{"compound": "Mn2NbS4", "space_group": "C2/m", "system": "cell parameters taken from Mn2VS4", "method": "GGA-PBEsol", "magnetic moment [μ_B/atom]": 0.6}
{"compound": "pentavanadium octasulfide (V5S8)", "space_group": "C2/m", "system": "+1.5% equibiaxial strain in (100)", "method": "TM", "magnetic moment [μ_B/atom]": 0.7}
{"compound": "Co2Ga2IrNi3", "space_group": "P-4m2", "system": "+1.5% biaxial strain in (001), no Poisson relaxation", "method": "r²SCAN+rVV10", "magnetic moment [μ_B/atom]": 0.6}
{"compound": "BiCoRh2", "space_group": "I4/mmm", "system": "collinear up-up-down state", "method": "PBEsol+SOC", "magnetic moment [μ_B/atom]": 0.2}
{"compound": "BaCuNiF6", "space_group": "C2", "method": "sX-LDA", "magnetic moment [μ_B/atom]": 0.3}
{"compound": "MgV2O5", "space_group": "Cmcm", "method": "HLE17", "magnetic moment [μ_B/atom]": 0.2}
{"compound": "MnNi5RhTa", "space_group": "Pmmm", "system": "uniaxial strain ε = -0.8% along [010]", "method": "r²SCAN", "magnetic moment [μ_B/atom]": 0.7}
{"compound": "Ag8Ti5V", "space_group": "Cmmm", "system": "+2.4% biaxial strain in (001), no Poisson relaxation", "method": "GGA-PBEsol", "remark": "not the ground state", "magnetic moment [μ_B/atom]": 0.1}
{"compound": "BiFeNa2O4", "space_group": "P2/m", "system": "cell parameters taken from Na2TlFeO4", "method": "HSE", "magnetic moment [μ_B/atom]": 0.0}
{"compound": "Se4V3", "space_group": "P-1", "system": "+2.25% strain along [100], no Poisson relaxation", "method": "r²SCAN", "magnetic moment [μ_B/atom]": 0.0}
{"compound": "FeIr4La2Si3", "space_group": "P-4m2", "method": "r²SCAN", "remark": "not the ground state", "magnetic moment [μ_B/atom]": 0.3}
{"compound": "GdRhP", "space_group": "I41md", "method": "HSE12s", "magnetic moment [μ_B/atom]": 2.4}
{"compound": "As2CuTb", "space_group": "P4/nmm", "system": "+1.5% equibiaxial strain in (001)", "method": "GGA-PBEsol", "magnetic moment [μ_B/atom]": 1.5}
{"compound": "Lu2Os2O7", "space_group": "Fd-3m", "method": "MVS", "magnetic moment [μ_B/atom]": 0.4}
{"compound": "Al2Fe7", "space_group": "P-3m1", "system": "under an applied pressure of 5 GPa", "method": "r²SCAN", "magnetic moment [μ_B/atom]": 1.8}
{"compound": "perovskite-type CMn4", "method": "LDA", "remark": "doubtful: the run may have ended in a false, metastable or unconverged electronic or spin state", "magnetic moment [μ_B/atom]": 0.0}